Simulation summary

Compound & Symmetry & Functional & Index of refraction for a-polarized light (589 nm) & Refractive index at 589 nm for light polarized along b & n (E ∥ c, λ = 589 nm) \\
\hline
F₄MgSr & No. 36 & r2SCAN shifted to the HSE06 gap & 1.44 & 1.43 & 1.44 \\